Calculated properties

## antiparallel bilayer HfSe2 halfway between the AbC AcB and AbC BaC stackings, sites lettered from the bottom, anions in capitals, in an applied vertical field D/ε0, positive upward, atoms held fixed
r²SCAN+rVV10 results
remark: not checked against measurements
E_tot − E_tot(AbC AcB stacking) at displacement field D/ε_0 = 2 V/nm: 13.68 meV per unit cell